First-principles data

Q: What does r2SCAN+rVV10 give for a surface W atom (bonded to 10 W, and to W of the adsorbate; level with the adsorbate-free surface's top heavy atom) beside reacted WCl5 (split into Cl3W (on W) and 2 × Cl (on W)) on bare W(110) (coverage 0.88 per nm²) (remark: other products may be lower)?
A: The shortest bond length W-W is 2.69 Å, the longest bond length W-W is 3.20 Å and the bond length W-W (to the adsorbate) is 2.52 Å.